Computed values

r2SCAN+rVV10 run on amorphous SiO2 with 4.1 OH per nm², reaction [C2H3O2]* + HfCp2Me2 → Me* + [C2H3O2]Hf(C5H5)2Me (HfCp2Me2 = bis(cyclopentadienyl)dimethylhafnium) at a full inhibitor layer of acetic acid (bound by AcOH + OH* → C2H3O2* + H2O; 3.4 per nm²), 1.45 nm² cell (remark: not checked against measurements; one patch of a glass that a learned potential made; the slab has a lower form) finished: reaction energy with the products still adsorbed, referenced to the separated reactants = -1.68 eV